{"formula": "Nb5Mo3C4", "sg": "Cm", "xc": "optB88-vdW", "remark": "doubtful: it includes the strain energy of another functional's geometry", "excess enthalpy over a mechanical mixture of P-3m1 Mo2C and P-3m1 Nb2C [meV atom⁻¹]": -30.79}